According to DFT (r2SCAN), an O atom (bonded to 3 In and 1 Ga; 2.74 Å from the defect) at an O vacancy holding one H (charge -1; as H on metal; the missing O was bonded to 2 In and 2 Zn; nearest metals Zn at 1.9 Å, In at 2.0 Å, In at 2.5 Å, Zn at 2.8 Å and In at 3.5 Å) in amorphous InGaZnO4 cooled from the melt at 270 K/ps (remark: such values missed their lab check; a learned potential made the glass; metals trap two of the electrons, and in HSE06 such forms are almost never as stable as charge +1; includes a lasting rearrangement of the glass) has a C_Q (e²qQ/h) of ¹⁷O of -3.38 MHz and an electric field gradient asymmetry parameter of 0.23.